* reaction AlH2(N(CH3)3)* → AlH2* + N(CH3)3* on Al-terminated γ-TiAl(110): rev-vdW-DF2 (remark: this method puts whole depositions too far uphill) ΔE$_{rxn}$ (species adsorbed separately) 0.06 eV
* Al$_{2}$O$_{3}$ in non-crystalline form, reaction Al-O + H2S → Al-SH + H-O of one molecule with one Al-O bond, a single typical 1.75 Å bond between the attacked Al (bound to 4 O) and the leaving O (bound to 3 Al, angles to the bond 123° and 132°): r2SCAN on r2SCAN+rVV10 geometries (remark: barely checked against measurements; a learned potential made the glass; other bonds change too; probably about 0.2 eV too low, to judge by coupled cluster on molecules; the search is unsure in glasses with a metal; the attacked bond doesn't fully break) reaction barrier measured from the free molecule and the empty glass 4.65 eV
* ZnGaInO$_{4}$ (space group P2/m), F interstitial (F$_{\mathrm{i}}$), no cation disorder, net spin moment per supercell 1 μB in charge state 0 and 0 μB in charge state -1: r2SCAN (remark: such values missed their lab check) effective harmonic phonon energy of the q = 0 potential energy curve in the 0/-1 configuration coordinate diagram 17 meV, lattice relaxation energy in charge state -1, starting from the relaxed structure of charge state 0 1.53 eV, S (q = -1, from the q = 0 geometry) 55, effective harmonic phonon energy of the q = -1 potential energy curve in the 0/-1 configuration coordinate diagram 25 meV
* dried amorphous SiO2, with strained, exposed Si and 1.4 free OH per nm², surface O atom (bonded to H and Si, and to B of the adsorbate; 0.3 Å below the adsorbate-free surface's top heavy atom) beside intact adsorbed BCl3, coverage 0.69 per nm²: r2SCAN+rVV10 (remark: one small patch, and a learned potential made the glass; the surface is metastable, as it has a lower form; at best metastable, as a reacted form is lower) oxygen–hydrogen bond length 0.97 angstrom, oxygen–silicon bond length 1.70 angstrom, d(O–B_ads) 1.63 angstrom
* (2×1) reconstruction of clean Si(001), band of the antisymmetric deformation of GeH3 bonded to Ge (2 modes per cell) at the reacting site after the step GeH4(g) → GeH3* + H* (at neighbouring atoms of two dimers in one row (bare Si and bare Ge)), cell area 2.4 nm²: PBEsol (remark: not checked against measurements; the product may have lower forms) integrated IR absorption intensity per cell, polarised along the surface normal 0.4 km/mol
* the reaction CH2C(CH2)NH* → CH2C(CH2)N* + H* on Si-terminated CoSi2(111): optB88-vdW//rev-vdW-DF2 (remark: the same calculation in rev-vdW-DF2 missed its lab check) activation barrier relative to the adsorbed reactant 1.00 eV
* hydroxylated monoclinic HfO2(-111), with 2.3 terminal OH and 2.3 bridging OH per nm², C atom (bonded to H, 2 C and Hf; one of 5 alike) of intact adsorbed HfCp(NMe2)3, coverage 0.76 per nm²: HSE06 ΔSCF on r2SCAN+rVV10 geometries (remark: its lab check passed, but had no case like this) BE(C 1s) relative to E$_{vac}$ of the surface prior to adsorption (single-line experimental calibration) 290.07 eV
* Ru (space group P63/mmc), Zr on Ru's site at the coherent twin boundary on (10-12): RPBE on r2SCAN geometries (remark: not checked against measurements) E$_{seg}$ at the tighter in-plane site of the fault, negative for binding 0.262 eV, segregation energy at the lowest-energy site near the fault (negative = bound) -0.967 eV
* m-ZrO$_{2}$, C dopant on an O site (C$_{\mathrm{O}}$), charge +2, spin 1, on the O site with 3 Zr at a mean 2.09 Å, about C1 symmetry, nucleus: Zr with 6 O at 2.03 to 2.32 Å and 1 C at 2.44 Å, 2.44 Å from the atom with the most spin: HSE06 (remark: this charge is never the stable one; the ground state is unsure; the isotropic part lacks core polarization) ⁹¹Zr anisotropic hyperfine coupling constant b (A∥ = a + 2b) -5.42 MHz
* Ti in place of one Si atom 0.6 Å below the Co/Si-terminated CoSi(100) surface: rev-vdW-DF2 (remark: this method missed its lab check on pure metals; the clean slab may be magnetic) substitutional energy of Ti at the Si site (μ_Ti and μ_Si from the pure solids) -0.09 eV
* β-Si3N4(0001) with 6.0 NH2 and 6.0 NH per nm², band of the bend of NH bonded to two Si (2 modes per cell) at the reacting site before the step N-H* + SiH2I2 → N-SiH2I* + HI, 1.5 nm² cell: r2SCAN+rVV10 (remark: not checked against measurements) integrated IR absorption intensity per cell, polarised along the surface normal 20 km/mol
* the reaction MoCl4* + H* → MoCl3* + HCl* on Mo/N-terminated β-Mo2N(001): harmonic transition-state theory on optB88-vdW//rev-vdW-DF2 (remark: the same calculation in rev-vdW-DF2 missed its lab check on barriers; only an estimate, as no saddle converged) 200 °C forward rate constant per site at unit coverages, log10(k/s⁻¹) -15.4, 300 °C forward rate constant per site at unit coverages, log10(k/s⁻¹) -10.2, 400 °C forward rate constant per site at unit coverages, log10(k/s⁻¹) -6.6, log10 of the reverse rate constant in s⁻¹ at 300 °C, per site at unit coverages 8.1
* amorphous TiO2 with 4.1 OH per nm², reaction C5H7O2* + H2 → Hacac + H* at a full inhibitor layer of acetylacetone (enol) (bound by Hacac + OH* → C5H7O2* + H2O; 2.0 per nm²), 1.46 nm² cell, gas at 10 Pa: transition-state theory on optB88-vdW//r2SCAN+rVV10 (remark: r2SCAN+rVV10 missed its lab check on layers' densities and losses; one patch of a glass that a learned potential made; the loss may only thin the layer) common logarithm of the net per-site reaction rate in s⁻¹ at 150 °C, competition from other reactions ignored -20.4, common logarithm of the net per-site reaction rate in s⁻¹ at 250 °C, competition from other reactions ignored -14.9, common logarithm of the net per-site reaction rate in s⁻¹ at 350 °C, competition from other reactions ignored -11.3, common logarithm of the net per-site reaction rate in s⁻¹ at 450 °C, competition from other reactions ignored -8.8
* alpha-quartz GeO2 (space group P3121), Y on Ge's site, with the pure elements as reservoirs: HSE06 (remark: not converged with the cell's size; a hybrid suits this metal reservoir poorly; not checked against measurements) charge-state +3 formation energy (E$_{F}$ at the VB maximum) -6.55 eV
* paratellurite (TeO$_{2}$), P dopant on an O site (P$_{\mathrm{O}}$): DD-RSH-CAM (remark: an unsure finite-size correction; the host's gap may be too wide; this method missed its lab check) charge-state transition level (5+/2+) referenced to the VBM 2.66 eV, charge-state transition level (5+/2+) under the CBM 2.27 eV
* GaN, Si dopant on a N site (Si$_{\mathrm{N}}$), total magnetic moment 1 μB for q = +2 and 2 μB for q = +1, metastable configuration at q = +2: HSE06 (remark: one charge is never the lowest (negative U); the same atoms are lower as another defect; the carrier changes its orbital on the way; such barriers missed their lab check, and real ones can be far lower) Marcus-theory energy barrier to hole capture, initial charge +1 0.00 eV